Computed values

At the r²SCAN+D4 level, h-boron nitride [P63/mmc, hexagonal] shows a barrier to sliding of 1.12 meV/Å² and a barrier to sliding, at the harder gap if there are two of 1.12 meV/Å².